Formula, Symmetry, System, Functional, Remark, Result
Mg2SiS4, P-3m1, "uniaxially strained by +2% along [11-20], zero transverse strain", PBEsol, -, calculated Eg^dir 2.155 eV
ordered HfGe0.75Sn0.25, Cmm2, -, PBEsol, doubtful: it relaxed to a cell whose proportions differ from the given one's by over 8%, DOS near EF (about ±0.2 eV) 0.624 states/eV per atom